{"formula": "wurtzite Al0.75Sc0.25N with Zr on 18.8% of the cation sites and compensating vacancies on 6.25% of the cation sites", "case": "stress-free, one quasi-random Al24Sc12Zr9N48 cell, single domain", "xc": "PBEsol", "remark": "not checked against measurements", "elastic stiffness C11 [GPa]": 254, "elastic stiffness C12 [GPa]": 161, "elastic stiffness C13 [GPa]": 131, "elastic stiffness C33 [GPa]": 154, "elastic stiffness C44 [GPa]": 112}
{"formula": "baddeleyite (ZrO₂)", "case": "rhodium replacing zirconium (Rh_{Zr}), μ_i = μ_i(pure element) for every species", "xc": "HSE06", "remark": "a hybrid suits this metal reservoir poorly; not checked against measurements", "energy of formation for net charge -2 with the electron chemical potential at the VBM [eV]": 15.76, "energy of formation for net charge -3 with the electron chemical potential at the VBM [eV]": 19.84}
{"formula": "decomposition of adsorbed Ru(CH₃C(CH₂)C(CH₂)CH₂)(CO)₃ into adsorbed Ru(CO)₃ and adsorbed CH₃C(CH₂)C(CH₂)CH₂ on the Al-terminated (100) surface of RuAl", "xc": "optB88-vdW//rev-vdW-DF2", "remark": "this method puts whole depositions too far uphill", "ΔE_r (each adsorbed species calculated separately) [eV]": -1.41}
{"formula": "*IrF₆ + *H → *IrF₅ + *HF on Ir(211)", "xc": "rev-vdW-DF2", "remark": "this method puts whole depositions too far uphill", "ΔE_r (each adsorbed species calculated separately) [eV]": -0.71}
{"formula": "a-InZnO (In:Zn = 5:1)", "case": "O atom (bonded to 4 In at 2.17 to 2.48 Å), pristine, quenched model 1", "xc": "HSE06 on r²SCAN geometries", "remark": "such values missed their lab check; a learned potential made the glass", "¹⁷O quadrupolar coupling constant C_Q [MHz]": -2.13}
{"formula": "wurtzite AlN", "sg": "P63mc", "case": "Si on N's site, charge +2, spin 3/2, about C3v symmetry, nucleus: Si with 4 Al at 2.39 to 2.42 Å, part of the defect and with the most spin", "xc": "HSE06", "remark": "the isotropic part lacks core polarization", "²⁹Si isotropic hf coupling (A_xx + A_yy + A_zz)/3 [MHz]": -29.0, "axial component b of the ²⁹Si hyperfine tensor (A∥ = a + 2b) [MHz]": 0.64}
{"formula": "CO(ads) on CoSi₂(110) with Co/Si termination", "xc": "optB88-vdW//rev-vdW-DF2", "remark": "the same calculation in rev-vdW-DF2 missed its lab check", "energy of adsorption (negative = exothermic) [eV]": -1.71, "formation energy relative to CH₄(g), H₂O(g) and H₂(g) [eV]": 0.92}
{"formula": "amorphous Al₂O₃ film on a monolayer of MoS₂", "case": "O atom (bonded to 3 Al at 1.74 to 1.87 Å; 6.4 Å into the amorphous Al2O3 from the interface) in a stack", "xc": "HSE06 ΔSCF on HSE06+D3(BJ) geometries", "remark": "atoms' shifts narrowly missed their lab check; one small model of the interface", "O 1s chemical shift from the average binding energy in the bulk-like region of the amorphous Al₂O₃ [eV]": 0.19}
{"formula": "gaseous AlMe3(SMe2)", "case": "name: (dimethyl sulfide)trimethylaluminium", "xc": "ωB97M-V without VV10//ωB97X-D3(BJ)", "μ_tot [D]": 4.26}
{"formula": "gas-phase reaction PMe2(NH2) → PMe2 + NH2", "xc": "r²SCAN-D4//PBE0-D3(BJ)", "remark": "not checked against measurements", "bond dissociation enthalpy at 298 K [kJ mol⁻¹]": 314.4}
{"formula": "amorphous TiO₂ film surface with an areal OH density of 4.1/nm²", "case": "reaction butanal → butanal* (bound by its C and its O), surface cell area 1.46 nm², p = 10 Pa", "xc": "transition-state theory on HSE06-D3(BJ)//r²SCAN+rVV10", "remark": "r2SCAN+rVV10 missed its lab check on sticking probabilities; one patch of a glass that a learned potential made; the product can fall back, so it assumes a further step that takes 1 s; with estimated vibrations", "log10 of the site-normalized net reaction rate in s⁻¹ at 150 °C, with competing channels neglected": -7.0, "log10 of the site-normalized net reaction rate in s⁻¹ at 250 °C, with competing channels neglected": -8.2, "log10 of the site-normalized net reaction rate in s⁻¹ at 350 °C, with competing channels neglected": -9.2, "log10 of the site-normalized net reaction rate in s⁻¹ at 450 °C, with competing channels neglected": -9.9}
{"formula": "wurtzite Ga₀.₇₅Sc₀.₂₅N alloyed with Al at 50% of the cation sites", "case": "fully relaxed, single Al₂₄Sc₁₂Ga₁₂N₄₈ SQS", "xc": "r²SCAN+rVV10", "a lattice parameter [Å]": 3.236, "cell length c [Å]": 5.065}
{"formula": "Pca2_1 Hf₀.₅Zr₀.₅O₂ (111) slab in vacuum (4 cation layers)", "case": "adsorbate-free, polar along c, Hf and Zr ordered in alternate layers", "xc": "HSE06 on r²SCAN+rVV10 geometries", "remark": "not checked against measurements; includes the effect of the field from its faces' net charge", "surface excess energy per unit area relative to the parent crystal, averaged over both sides [J/m2]": 1.265, "total energy relative to the bulk m-phase (P21/c) [meV per cation]": 514.6}
{"formula": "gas-phase reaction BEt3 + NH3 → BEt2(NH2) + C2H6", "xc": "CCSD(T)//PBE0-D3(BJ)", "remark": "not checked against measurements; the barrier from the reactants' complex may be much higher", "apparent enthalpy barrier of the single step at 298 K, relative to infinitely separated reactants [kJ mol⁻¹]": 91.7}
{"formula": "layer of adsorbed C5H7O2 on a Ru(10-11) slab", "case": "1.59 nm² cell, acac: acetylacetonate", "xc": "RPBE//rev-vdW-DF2", "remark": "not checked against measurements; a forced packing, past saturation", "adlayer formation energy per adsorbate at 4.4 nm⁻², from CH₄(g), H₂O(g) and H₂(g) [eV]": 7.45}
{"formula": "the gas-phase dissociative ionization e⁻ + SiMe(NHMe) → Si(NHMe) + CH3⁺ + 2 e⁻", "xc": "PBE0-D3(BJ)//ωB97X-D3(BJ)", "remark": "not checked against measurements", "thermochemical threshold at 0 K [eV]": 13.01}
{"formula": "clean Mo(110) surface", "case": "reaction HfCpCl3 → Hf(C5H5)Cl2* + Cl* (HfCpCl3 = trichloro(cyclopentadienyl)hafnium), 1.12 nm² of surface per supercell", "xc": "optB88-vdW//r²SCAN+rVV10", "remark": "not checked against measurements", "reaction energy before product desorption, relative to the separated reactants [eV]": -3.06}
{"formula": "GaN(10-10) fully covered by NH₂ on the top Ga sites and H on the top N sites, one per site", "case": "reaction NH2* + aniline → NHPh* + NH3 (surface group's replacement), slab model with a 0.99 nm² lateral cell", "xc": "RPBE//r²SCAN+rVV10", "remark": "not checked against measurements", "forward reaction barrier from the adsorbed state [eV]": 2.05, "transition-state energy relative to the separated reactants [eV]": 2.17, "reverse barrier from the adsorbed products [eV]": 1.79, "overall kinetic barrier for reaction and desorption (largest cumulative climb between any state and a later one) [eV]": 2.20}
{"formula": "solid-to-gas conversion of 1/2 Mo₂Cl₁₀ into MoCl₅", "case": "Pnma molecular crystal, 4 f.u. per primitive cell", "xc": "rev-vdW-DF2", "remark": "this method missed its lab check on differences between like compounds; the crystal's electronic state is unsure; this functional's sublimation energies depend on the pseudopotentials", "sublimation energy excluding zero-point and thermal contributions [kJ mol⁻¹]": 99.9, "ΔH_subl at T = 298 K [kJ mol⁻¹]": 95.1}
{"formula": "gas-phase dissociation SiMe(OSiH3)⁻ → Si(OSiH3) + CH3⁻", "xc": "ωB97M-V//ωB97X-D3(BJ)", "remark": "not checked against measurements", "reaction energy for dissociation at 0 K [eV]": 3.44}
{"formula": "2H-WSe₂ (P63/mmc) with a substitutional Nb_W density of 6.7×10²⁰ cm⁻³ (4.17% of the W sublattice)", "case": "bulk layered host at its undoped r2SCAN+rVV10 lattice constants, regularly spaced neutral dopants, without spin-orbit effects", "xc": "r²SCAN on r²SCAN+rVV10 geometries", "remark": "the same calculation in HSE06 missed its lab check; the sampled k-points may miss some valleys", "hole Drude effective mass [m_e]": 0.892, "unscreened plasma energy ħω_p [eV]": 1.02}
{"formula": "amorphous InGaZnO₄ quenched at 270 K/ps", "case": "Zn atom (bonded to 4 O; 3.84 Å from the defect) at interstitial H (charge -1; as a hydroxyl; nearest metals Ga at 2.5 Å, In at 2.7 Å, Zn at 3.0 Å, In at 3.4 Å and In at 3.5 Å)", "xc": "LAK on r²SCAN geometries", "remark": "such values missed their lab check; a learned potential made the glass; it may ionize in a larger cell; metals trap two of the electrons, and in HSE06 such forms are almost never as stable as charge +1", "nuclear quadrupole coupling constant C_Q of ⁶⁷Zn [MHz]": -22.3}
{"formula": "gaseous PH2(vinyl)", "case": "name: vinylphosphine", "xc": "binary-encounter-Bethe (BEB) theory on Hartree-Fock orbitals with an ωB97M-V threshold", "remark": "not checked against measurements", "k_ion (Maxwellian electrons, k_BT = 2 eV) [m³/s]": 3.1e-16, "k_ion (Maxwellian electrons, k_BT = 3 eV) [m³/s]": 2.3e-15, "k_ion (Maxwellian electrons, k_BT = 5 eV) [m³/s]": 1.4e-14, "k_ion (Maxwellian electrons, k_BT = 10 eV) [m³/s]": 6.9e-14}
{"formula": "2H-MoSe₂ (P63/mmc) containing 2.0×10²¹ cm⁻³ substitutional N_Se defects (6.25% of Se sites)", "case": "bulk layered host at its undoped r2SCAN+rVV10 lattice constants, regularly spaced neutral dopants, without spin-orbit effects", "xc": "TASK on r²SCAN+rVV10 geometries", "remark": "not checked against measurements; its carriers are neither clearly free nor bound", "change in energy on doping of the lowest level arising from the conduction band edge splitting [eV]": 0.075, "spectral weight of the lowest CBM-derived level [%]": 45, "doping-induced shift of the second-lowest level of the split conduction band edge [eV]": 0.194, "unfolding weight of the second CBM sublevel in order of increasing energy [%]": 17, "doping-induced shift of the third-lowest sublevel of the split conduction band edge [eV]": 0.338, "spectral weight of the third-lowest level into which the conduction band edge splits [%]": 15}
{"formula": "amorphous-phase In₂O₃", "case": "In atom (bonded to 5 O at 2.08 to 2.24 Å), pristine, quenched model 2", "xc": "HSE06 on r²SCAN geometries", "remark": "such values missed their lab check, which had only other elements; a learned potential made the glass", "C_Q(¹¹⁵In) [MHz]": 388}
{"formula": "otherwise H-covered Si(110)", "case": "band of the antisymmetric B-H stretch of BH2 bonded to Si (one mode per cell) at the reacting site after the step BH3(g) → BH2* + H* (at two bonded surface atoms (bare Si and bare Si)), 1.3 nm² cell", "xc": "PBEsol", "remark": "the product may have lower forms", "mean bond distance of the stretching bonds [Å]": 1.204}
{"formula": "cubic IrAl", "sg": "#221", "case": "free-standing [100] nanowire (d = 1.17 nm), 24 atoms per unit cell, composition Al₁₂Ir₁₂", "xc": "RPBE on rescaled r²SCAN geometries", "remark": "this method missed its lab check on elements' work functions", "Φ [eV]": 4.47}
{"formula": "aqueous species Fe(C₂H₅O₇P₂)(OH)(H₂O)₃⁻", "case": "octahedral, sextet, ligand bound by 2 phosphoryl O, protonated at alcohol O and phosphoryl O; ligand, in any protonation state: 1-hydroxyethane-1,1-diphosphonate", "xc": "B3LYP-D4/C-PCM with 12 explicit outer waters", "mean iron–phosphoryl oxygen bond length [Å]": 1.970, "average Fe–OH bond length [Å]": 1.905, "mean Fe–O(water) bond distance [Å]": 2.162, "number of hydrogen bonds donated to outer-sphere water molecules": 5, "number of H-bonds accepted from outer-shell waters": 11}
{"formula": "α-Al₂O₃", "sg": "#167", "case": "tantalum replacing aluminum (Ta_{Al}), most favourable atomic arrangement for each defect charge", "xc": "HSE06", "remark": "not checked against measurements", "V_rel (q = +1, E_F = VBM) [Å3]": 9.6, "relaxation volume for q = +1, E_F at the CBM [Å3]": 17.8}
{"formula": "wurtzite-type GaN with zinc substituted on 12.5% and titanium on 12.5% of the cation sites", "case": "fully relaxed, single Ga₃₆Zn₆Ti₆N₄₈ SQS", "xc": "HSE06", "remark": "this method missed its lab check", "calculated band-gap energy (counting any defect levels) [eV]": 2.53}
{"formula": "4H-SiC", "case": "oxygen replacing carbon (O_{C}), 4H stacking, hexagonal C position, uncharged defect, O relaxed off-centre", "xc": "r²SCAN + T-matrix", "remark": "not checked against measurements; rough, as a distortion around the defect is nearly unstable", "phonon frequency at the scattering resonance [THz]": 2.8}
{"formula": "bare Cu(111) versus amorphous SiO2 with 4.1 OH per nm²", "case": "initial uptake of AlCl3 after the inhibitor (dimethylamino)trimethylsilane (100 Pa; a full layer wherever it stays), precursor at 10 Pa", "xc": "transition-state theory on r²SCAN+rVV10 (no better than guessing on published processes)", "remark": "this method missed its lab check on sticking probabilities; first steps on ideal surfaces, not a film's selectivity; one patch of a glass that a learned potential made; the limits are for a further step that takes 1 s or no time; the reference surface relaxed to a lower form; the slab has a lower form; this approach missed its lab check on selectivity; uptake on Cu(111) may be too high; uptake on SiO2 may be too high", "lower bound on log10 of the ratio of uptake rates, Cu(111) to SiO₂, at 250 °C": 6.6, "upper limit of the common logarithm of the uptake rate on Cu(111) divided by that on SiO₂, 250 °C": 8.2}